Calculated properties

the (11-20) hexagonal MnFe<sub>3</sub> surface [No. 187] (4.9 Å slab) was studied in PW91 (remark: doubtful: it includes the strain energy of another functional's geometry), where its surface energy per unit area equals 3.94 J/m².

Within r2SCAN meta-GGA, a (100) film of LaSbTe (thickness t ≈ 9 Å (ordered-cell indices), P substitution at the outermost Te sites) is found to have a density of states N(E) averaged over approximately E<sub>F</sub> ± 0.2 eV of 0.591 states/eV per atom.

the (100) tetragonal ordered SrZr<sub>0.5</sub>Ti<sub>0.5</sub>O<sub>3</sub> surface [No. 87] (11.4 Å slab) was studied in DFT (PBE), where its calculated smallest direct gap equals 2.964 eV.

Within PBE+D3(BJ), Bi<sub>Se</sub> in gray elemental selenium (5.56% Bi-doped) is found to have a calculated E<sub>LUMO</sub> − E<sub>HOMO</sub> of 0.000 eV.

Within DFT (PBEsol), trigonal Al<sub>2</sub>InN<sub>3</sub> [No. 164] is found to have a calculated smallest direct gap of 2.673 eV.

Within r2SCAN meta-GGA, the (001) cubic MoSi surface [No. 198] (4.9 Å slab) is found to have a density of states N(E) averaged over approximately E<sub>F</sub> ± 0.2 eV of 0.548 states/eV per atom.

Within WC, the (010) monoclinic CSi<sub>7</sub> surface [No. 8] (7.3 Å slab) is found to have a workfunction of 4.90 eV.

the (100) monoclinic Al<sub>2</sub>Cu surface [No. 12] (6.7 Å slab) was studied in PBEsol+D3, where its workfunction equals 4.29 eV.

Within rSCAN, the (100) monoclinic ordered MgSe<sub>0.4</sub>Te<sub>0.6</sub> surface [No. 12] (13.7 Å slab) is found to have an IP of 5.47 eV.

trigonal K<sub>3</sub>Ta<sub>2</sub>NbO<sub>9</sub> [No. 164] was studied in DFT-LDA, where its calculated largest energy gap near the Fermi level equals 1.671 eV and its calculated E<sub>LUMO</sub> − E<sub>HOMO</sub> equals 1.671 eV.

Within DFT (PBEsol), Sc3In2N5 [Immm] is found to have a lowest optical phonon frequency at Γ (imaginary shown as negative) of 112.1 cm-1.

Within DFT (PBEsol), a neutral Pd vacancy (site 1 of 2) in PdSeS [P21/c] (24-atom cell) is found to have an average displacement of first-nearest-neighbor atoms away from the defect site of 0.086 Å and a largest displacement of a host atom of 0.336 Å.

monoclinic TaW<sub>6</sub> [No. 12] was studied in DFT-LDA, where its density of states N(E) averaged over approximately E<sub>F</sub> ± 0.2 eV equals 0.396 states/eV per atom.

Within DFT (PBEsol), the (11-20) trigonal Ga<sub>3</sub>PAsSb surface [No. 156] (6.1 Å slab) is found to have an E<sub>vac</sub> − E<sub>CBM</sub> of 4.85 eV.

Within AM05, trigonal GaAl<sub>5</sub>N<sub>6</sub> [No. 157] is found to have a calculated largest energy gap near the Fermi level of 3.708 eV and a calculated E<sub>LUMO</sub> − E<sub>HOMO</sub> of 3.708 eV.

The (100) surface of SnSiO4 [P-421m] (6.8 Å film) was studied in PBEsol+D3(BJ), where its E<sub>vac</sub> − E<sub>CBM</sub> equals 5.48 eV.